* RhAuSn4 intermetallic [No. 123]: DFT-r2SCAN electrons per atom (filled shells, Rh 4d) 8.5, band centre from the Fermi level (filled shells, Rh 4d) -2.77 eV, electrons per atom (filled shells, Au 5d) 9.6, band centre from the Fermi level (filled shells, Au 5d) -5.61 eV, electrons per atom (filled shells, Sn 5s) 1.5, band centre from the Fermi level (filled shells, Sn 5s) -7.51 eV
* K2W3O9(TeO3) [No. 14]: DFT-r2SCAN electrons per atom (filled shells, K 3p) 6.0, band centre from the valence band top (filled shells, K 3p) -11.38 eV, electrons per atom (filled shells, W 5d) 3.1, band centre from the valence band top (filled shells, W 5d) -4.32 eV, electrons per atom (filled shells, Te 5s) 1.3, band centre from the valence band top (filled shells, Te 5s) -7.46 eV
* ErTl intermetallic [No. 221]: DFT-r2SCAN electrons per atom (filled shells, Er 5d) 2.0, band centre from the Fermi level (filled shells, Er 5d) -2.29 eV, electrons per atom (filled shells, Tl 6s) 1.3, band centre from the Fermi level (filled shells, Tl 6s) -7.15 eV, electrons per atom (filled shells, Tl 6p) 2.2, band centre from the Fermi level (filled shells, Tl 6p) -2.31 eV
* Rb2ZnPH [No. 11]: r²SCAN+rVV10 electrons per atom (filled shells, H 1s) 1.6, band centre from the valence band top (filled shells, H 1s) -3.37 eV
* silver cobalt fluoride Ag6CoF12 [No. 2]: r²SCAN+U electrons per atom (filled shells, Ag 4d) 9.6, band centre from the Fermi level (filled shells, Ag 4d) -2.03 eV, electrons per atom (filled shells, Co 3d) 6.6, band centre from the Fermi level (filled shells, Co 3d) -5.80 eV, electrons per atom (filled shells, F 2p) 5.7, band centre from the Fermi level (filled shells, F 2p) -4.20 eV
* NiPdPtZn intermetallic [No. 119]: DFT-r2SCAN electrons per atom (filled shells, Zn 3d) 10, band centre from the Fermi level (filled shells, Zn 3d) -7.27 eV
* Pb2SbI [No. 166]: r²SCAN+rVV10 electrons per atom (filled shells, Pb 6s) 1.9, band centre from the valence band top (filled shells, Pb 6s) -8.63 eV, electrons per atom (filled shells, Pb 6p) 1.8, electrons per atom (filled shells, Sb 5s) 1.6, band centre from the valence band top (filled shells, Sb 5s) -9.47 eV, electrons per atom (filled shells, Sb 5p) 3.6
* CoNiPt intermetallic [No. 11]: DFT-r2SCAN electrons per atom (filled shells, Co 3d) 7.7, band centre from the Fermi level (filled shells, Co 3d) -2.73 eV, electrons per atom (filled shells, Ni 3d) 8.8, band centre from the Fermi level (filled shells, Ni 3d) -2.26 eV, electrons per atom (filled shells, Pt 5d) 9.0, band centre from the Fermi level (filled shells, Pt 5d) -4.01 eV
* WRh2Ir intermetallic [No. 38]: DFT-r2SCAN electrons per atom (filled shells, W 5d) 4.8, band centre from the Fermi level (filled shells, W 5d) -3.74 eV, electrons per atom (filled shells, Rh 4d) 8.2, band centre from the Fermi level (filled shells, Rh 4d) -3.56 eV, electrons per atom (filled shells, Ir 5d) 7.8, band centre from the Fermi level (filled shells, Ir 5d) -3.99 eV
* sodium lead vanadium chloride Na2PbVCl6 [No. 146]: r²SCAN+U+rVV10 electrons per atom (filled shells, Pb 6s) 2.0, band centre from the valence band top (filled shells, Pb 6s) -7.41 eV, electrons per atom (filled shells, Pb 6p) 1.2, electrons per atom (filled shells, V 3d) 3.6, band centre from the valence band top (filled shells, V 3d) -0.87 eV, electrons per atom (filled shells, Cl 3p) 5.6
* calcium yttrium tin oxide Ca2YSnO [No. 123]: DFT-r2SCAN electrons per atom (filled shells, Y 4d) 2.2, band centre from the Fermi level (filled shells, Y 4d) -2.77 eV, electrons per atom (filled shells, Sn 5s) 1.5, band centre from the Fermi level (filled shells, Sn 5s) -8.12 eV, electrons per atom (filled shells, Sn 5p) 3.9, band centre from the Fermi level (filled shells, Sn 5p) -2.70 eV
* V4Sn2CN [No. 164]: DFT-r2SCAN electrons per atom (filled shells, V 3d) 3.8, band centre from the Fermi level (filled shells, V 3d) -2.37 eV, electrons per atom (filled shells, Sn 5s) 1.4, band centre from the Fermi level (filled shells, Sn 5s) -7.87 eV, electrons per atom (filled shells, Sn 5p) 2.8, band centre from the Fermi level (filled shells, Sn 5p) -3.83 eV
* K2H2P2O6·2H2O [No. 14]: DFT-r2SCAN electrons per atom (filled shells, O 2p) 5.0, band centre from the valence band top (filled shells, O 2p) -3.00 eV
* yttrium indium oxide Y6In3O [No. 36]: DFT-r2SCAN electrons per atom (filled shells, Y 4d) 1.9, band centre from the Fermi level (filled shells, Y 4d) -1.65 eV, electrons per atom (filled shells, In 5s) 1.2, band centre from the Fermi level (filled shells, In 5s) -5.79 eV, electrons per atom (filled shells, In 5p) 2.5, band centre from the Fermi level (filled shells, In 5p) -1.81 eV
* C10H8F6N8O [No. 9]: r²SCAN+rVV10 electrons per atom (filled shells, C 2p) 2.1, band centre from the valence band top (filled shells, C 2p) -6.22 eV, electrons per atom (filled shells, H 1s) 0.6, band centre from the valence band top (filled shells, H 1s) -6.65 eV, electrons per atom (filled shells, O 2p) 4.6, band centre from the valence band top (filled shells, O 2p) -3.65 eV
* Sc6PtAs2S3 [No. 12]: DFT-r2SCAN electrons per atom (filled shells, As 4p) 4.1, band centre from the Fermi level (filled shells, As 4p) -3.25 eV, electrons per atom (filled shells, S 3p) 4.8, band centre from the Fermi level (filled shells, S 3p) -5.16 eV
* C13H16Cl2N4O4S [No. 2]: r²SCAN+rVV10 electrons per atom (filled shells, N 2p) 3.6, band centre from the valence band top (filled shells, N 2p) -4.42 eV, electrons per atom (filled shells, S 3p) 1.4, band centre from the valence band top (filled shells, S 3p) -7.41 eV, electrons per atom (filled shells, Cl 3p) 5.1, band centre from the valence band top (filled shells, Cl 3p) -3.10 eV
* Sc5Au2 intermetallic [No. 72]: DFT-r2SCAN electrons per atom (filled shells, Sc 3d) 1.9, band centre from the Fermi level (filled shells, Sc 3d) -1.52 eV, electrons per atom (filled shells, Au 5d) 9.5, band centre from the Fermi level (filled shells, Au 5d) -5.38 eV
* Ba2NpO2(PO4)2 [C2/m]: r²SCAN+U electrons per atom (filled shells, P 3p) 1.1, band centre from the valence band top (filled shells, P 3p) -4.59 eV, electrons per atom (filled shells, O 2p) 4.9, band centre from the valence band top (filled shells, O 2p) -2.43 eV
* scandium zirconium silver oxide Sc2ZrAgO [No. 123]: DFT-r2SCAN electrons per atom (filled shells, Sc 3d) 1.8, band centre from the Fermi level (filled shells, Sc 3d) -1.78 eV, electrons per atom (filled shells, Zr 4d) 3.1, band centre from the Fermi level (filled shells, Zr 4d) -1.76 eV, electrons per atom (filled shells, Ag 4d) 9.7, band centre from the Fermi level (filled shells, Ag 4d) -4.97 eV
* Ba2Zn4GeSi3 [No. 115]: DFT-r2SCAN electrons per atom (filled shells, Ge 4p) 3.4, band centre from the Fermi level (filled shells, Ge 4p) -2.91 eV, electrons per atom (filled shells, Si 3p) 3.9, band centre from the Fermi level (filled shells, Si 3p) -2.47 eV
* barium gold antimonide BaAu3Sb [No. 63]: r²SCAN+rVV10 electrons per atom (filled shells, Ba 5p) 6.0, band centre from the Fermi level (filled shells, Ba 5p) -13.67 eV, electrons per atom (filled shells, Au 5d) 9.8, band centre from the Fermi level (filled shells, Au 5d) -4.39 eV, electrons per atom (filled shells, Sb 5s) 1.8, band centre from the Fermi level (filled shells, Sb 5s) -9.43 eV
* UPdPt6 intermetallic [No. 123]: DFT-r2SCAN electrons per atom (filled shells, Pt 5d) 8.9, band centre from the Fermi level (filled shells, Pt 5d) -3.38 eV
* Rb2SrOs2O7 [I4/mmm]: DFT-r2SCAN electrons per atom (filled shells, Rb 4p) 5.9, band centre from the valence band top (filled shells, Rb 4p) -10.68 eV, electrons per atom (filled shells, Os 5d) 5.4, band centre from the valence band top (filled shells, Os 5d) -4.78 eV, electrons per atom (filled shells, O 2p) 5.0, band centre from the valence band top (filled shells, O 2p) -4.13 eV
* CeW2Si2C [No. 123]: DFT-r2SCAN electrons per atom (filled shells, Ce 5d) 2.3, band centre from the Fermi level (filled shells, Ce 5d) -3.49 eV, electrons per atom (filled shells, Ce 4f) 1.2, band centre from the Fermi level (filled shells, Ce 4f) -0.57 eV, electrons per atom (filled shells, W 5d) 5.0, band centre from the Fermi level (filled shells, W 5d) -3.38 eV
* In(O2)F4 [No. 12]: r²SCAN+rVV10 electrons per atom (filled shells, In 5s) 0.4, band centre from the valence band top (filled shells, In 5s) -4.50 eV, electrons per atom (filled shells, In 5p) 0.5, band centre from the valence band top (filled shells, In 5p) -2.99 eV, electrons per atom (filled shells, O 2p) 3.4, band centre from the valence band top (filled shells, O 2p) -6.74 eV
* Cr2(PO4)3 [No. 148]: r²SCAN+U electrons per atom (filled shells, Cr 3d) 3.9, band centre from the Fermi level (filled shells, Cr 3d) -3.63 eV, electrons per atom (filled shells, P 3p) 1.0, band centre from the Fermi level (filled shells, P 3p) -5.56 eV, electrons per atom (filled shells, O 2p) 4.9, band centre from the Fermi level (filled shells, O 2p) -3.39 eV
* cesium lithium nickel fluoride Cs2LiNiF6 [No. 12]: r²SCAN+U electrons per atom (filled shells, Cs 5p) 6.0, band centre from the valence band top (filled shells, Cs 5p) -5.44 eV, electrons per atom (filled shells, Ni 3d) 7.9, band centre from the valence band top (filled shells, Ni 3d) -3.29 eV, electrons per atom (filled shells, F 2p) 5.7, band centre from the valence band top (filled shells, F 2p) -2.50 eV
* cadmium aluminum rhodium oxide CdAlRhO4 [No. 91]: DFT-r2SCAN electrons per atom (filled shells, O 2p) 5.1, band centre from the valence band top (filled shells, O 2p) -4.00 eV
* PbC2O4 [P-1]: r²SCAN+rVV10 electrons per atom (filled shells, Pb 6s) 1.9, band centre from the valence band top (filled shells, Pb 6s) -5.34 eV, electrons per atom (filled shells, Pb 6p) 0.9, band centre from the valence band top (filled shells, Pb 6p) -3.94 eV, electrons per atom (filled shells, C 2p) 1.9, band centre from the valence band top (filled shells, C 2p) -6.81 eV
* Sr3Ga2Sn3 [Cmcm]: DFT-r2SCAN electrons per atom (filled shells, Sn 5p) 3.3, band centre from the Fermi level (filled shells, Sn 5p) -2.33 eV
* Ni7Pt5 intermetallic [No. 47]: DFT-r2SCAN electrons per atom (filled shells, Ni 3d) 8.7, band centre from the Fermi level (filled shells, Ni 3d) -2.19 eV, electrons per atom (filled shells, Pt 5d) 9.0, band centre from the Fermi level (filled shells, Pt 5d) -3.76 eV